{"formula": "RuAl", "sg": "Pm-3m", "case": "dissolved Ni, rich limits set by the pure elements or spontaneous vacancies, ignoring other compounds", "xc": "PBEsol on r2SCAN geometries", "remark": "the same calculation in r2SCAN missed its lab check", "equilibrium activation energy of diffusion by Ru vacancies, from its most stable site (Ru-rich) [eV]": 4.11, "equilibrium activation energy of diffusion by Ru vacancies, from its most stable site (Al-rich) [eV]": 2.86}